Ga2In2Se3Te [Pm, No. 6], ultrathin sheet, 2 layers by PBEsol+D3(BJ) (remark: doubtful) → electron affinity (EA) 4.12 eV
(11-20) In3NPAs surface [P3m1, No. 156], 4.0 Å film by r2SCAN+rVV10 → electron affinity (EA) 3.75 eV
BiSb3Se6, ultrathin sheet by DFT (LDA) → electron affinity (EA) 5.22 eV
(010) Ge2SeTe surface [Cm, No. 8], 6.1 Å film by DFT (LDA) → electron affinity (EA) 4.55 eV
(100) PtK2H4 surface [I4/mmm, No. 139], 5.7 Å film by DFT-PBEsol → electron affinity (EA) 1.80 eV
In4TeSeS2 [Pm, No. 6], ultrathin sheet, 1 layer by r2SCAN+D4 (remark: doubtful) → electron affinity (EA) 4.42 eV
Bi3SbTe6 [Cm, No. 8], ultrathin sheet, 2 layers by PBEsol+D3 → electron affinity (EA) 4.23 eV
(11-20) SnPbTe2 surface [R-3m, No. 166], 4.6 Å film by DFT-PBE → electron affinity (EA) 3.69 eV